La2AsSb (P4/mmm) by r2SCAN -> a-axis lattice constant 4.519 Å, lattice constant c 6.396 Å, D_calc 6.031 g/cm³, mean nearest-neighbor separation 3.196 Å, min. internuclear distance 3.196 Å
iron tetraboride (P6_3/mmc, No. 194), point defect Al_B (7-fold site), substitution level 1/32 by HSE06 (remark: doubtful) -> ΔE_sub 1.76 eV
full-Heusler TiRu2Si(110) slab, 10.5-Å-thick slab by r2SCAN -> average DOS within approximately ±0.2 eV of the Fermi level 0.390 states/eV per atom
Ca3N2 (P-3m1), (11-20) surface, 9.6 Å film by r2SCAN -> ionization potential 2.94 eV
Na2Li2SrP2 (R-3m, No. 166) by HSE12s -> calculated VBM–CBM gap 1.74 eV
CoAl5 (I4/mcm, No. 140) by SCAN -> average DOS within approximately ±0.4 eV of the Fermi level 0.308 states/eV per atom
BaSeS (Cmcm, No. 63), neutral point defect v_Se, 30 atoms per supercell by r²SCAN+D3(BJ) -> mean outward NN displacement Δr around the defect -0.325 Å, greatest distance moved by any host atom 0.358 Å
Sn3Ge3Si8 (P1, No. 1) by HSE06 -> average DOS within approximately ±0.4 eV of the Fermi level 0.019 states/eV per atom